Calculated properties

Bi1 O4 Y1 in I4$_1$/amd, -2.4% biaxial strain in the (001) plane
functional: mBJ
computed smallest direct gap: 2.257 eV

CsCuSe in P63/mmc
functional: HSE06 hybrid DFT
remark: doubtful: it includes the strain energy of another functional's geometry
energy of formation: -0.8 eV/atom